First-principles data

a mean-field microkinetic model on RPBE//rev-vdW-DF2 (worse than guessing on published processes) gives thermal ALD of Rh on Rh(111) from [RhCl(CO)2]2, then (CH3)3CNH2 (doses: 10 Pa for 2 s then 100 Pa for 10 s, with 5 s purges) (remark: this model missed its lab check; the model has no sink for the precursor's carbon, so any that stays limits growth; unlimited, CVD-like growth from an endless supply of gas) a net Rh growth per cycle (200 °C) of 10 atoms/nm², a net Rh growth per cycle (300 °C) of 880 atoms/nm² and a net Rh growth per cycle (400 °C) of 2700 atoms/nm².